DFT results

When B4MoSc (Pbam) is calculated with r2SCAN, the incompressibility is 232 GPa.

When a neutral O vacancy in Ca3MoO6 (P21/c) (O-rich) is calculated with r2SCAN, the defect formation energy is 4.8 eV.

When Ag2BiF5 (Pnma) is calculated with HSE06, the formation energy from the elements is -1.7 eV/atom.

When CdTe is calculated with DD-r²SCANH with spin-orbit coupling, the calculated electronic band gap is 1.5 eV. Experiment gives it a band gap of 1.5 eV (sphalerite, at Γ).

When La3NdSi4O5N6 (P213) is calculated with r²SCAN, with faces that a learned potential relaxed and DFT didn't, the energy of formation of a 5 nm nanocrystal based on surface slabs optimised with an ML potential instead of DFT is -2.190 eV/atom.

When HfLaO6Ta (Pmc21) is calculated with r2SCAN, the total magnetic moment per atom is 0.0 μB/atom.

When the HfPt6Sn(0001) surface (R-3m) (slab: large) is calculated with r2SCAN, the meta-GGA (r2SCAN) adsorption energy for *H is -0.51 eV, the energy of adsorption of OH (r²SCAN meta-GGA) is 0.38 eV and the E_ads(H) − E_ads(OH) (r²SCAN) is -0.88 eV.

When AlSbSiO6 (P42nm) is calculated with r2SCAN, the total magnetic moment per atom is 0.0 μB/atom.

When Mg3Ni4ScTi8O24 (R3) is calculated with r2SCAN, the volumetric mass density is 4.54 g/cm3, the energy above the convex hull of competing phases is 24 meV atom⁻¹, the cohesive energy is 6.23 eV/atom and the density of states at the Fermi level is 0.28 per eV per atom.

When Be10Co3Cu5Ga2O10 (P3m1) is calculated with r2SCAN (remark: the magnetic order is undecided), the highest magnetic moment on any atom is 2.03 μ_B, the μ0M is 0.24 T, the unsigned degree of spin polarisation at EF is 60 % and the lowest energy among non-FM spin configurations, referenced to FM is 0.0 meV per magnetic atom.

When CaGa2O4 (Pna21) is calculated with r2SCAN, the formation energy from the elements is -2.5 eV/atom.

We ran r2SCAN on Ag9Ru15Sc10SiZr10 (I4) and found that its modulus of rigidity (G) is 67 GPa and its Young's modulus is 174 GPa.

When AlCrO3 (R3c) is calculated with r2SCAN, the total magnetic moment per atom is 0.6 μB/atom.

We ran r²SCAN+rVV10 on InO14P2Sb3 (P1) and found that its volumetric mass density is 5.52 g/cm3, its energy above the convex hull of competing phases is 93 meV atom⁻¹ and its cohesive energy is 4.74 eV/atom.

We ran r2SCAN on Au3La7 (P63mc) and found that its formation energy from the elements is -0.6 eV/atom.

When the ordered Ga1.5Al0.5O3(010) surface (Pna21) (atoms: as cut) is calculated with r²SCAN+rVV10, the E_vac − E_VBM (semilocal DFT) is 8.08 eV and the electron affinity at the semilocal level is 4.40 eV.

When the Al2NiRh(110) surface (Fm-3m) (no spin) is calculated with r²SCAN+rVV10, the surface formation energy is 1.9 J/m².

We ran r2SCAN on Lu5NbSc2Sn16 (P-1) and found that its total magnetic moment per atom is 0.0 μB/atom.

We ran r2SCAN on the MoTi(210) surface (Pm-3m) and found that its surface formation energy is 2.3 J/m².

When In3SSe4 (Cm) is calculated with r²SCAN+rVV10 (remark: the magnetic order is undecided), the total magnetic moment per atom is 0.1 μB/atom.

When the (10-1) surface of Sb3SeS3 (P-1) is calculated with r²SCAN+D4 (remark: perhaps lowered by a distortion), the surface formation energy is 0.2 J/m².

We ran r²SCAN+U on Sr16Co7AuMo8O48 (P-1) and found that its modulus of rigidity (G) is 58 GPa and its Young's modulus is 153 GPa.

When NaO24TcY11Zr3 (P1) is calculated with r2SCAN, the calculated electronic band gap is 1.4 eV.

When As3BiCa4Sr12Te10 (Pm) is calculated with r²SCAN+rVV10, the incompressibility is 37 GPa.